Simulation summary

PET-OMAD-S (machine-learned potential) run on In2Ba4Te3Se5 (space group P1, No. 1) (remark: doubtful: the cell and its end members may not have kept one structure) finished: alloy formation enthalpy from the P21/m parent compounds Ba2InTe4 and Ba2InSe4 = 9.580 meV/atom